crystal  symmetry  functional  calculated E_gap [eV]
hexagonal V2W3C2N3  P-6m2  OFR2  0.00